Ag$_{3}$BiI$_{6}$ (space group P312)
functional: HSE06
E$_{form}$: -0.4 eV per atom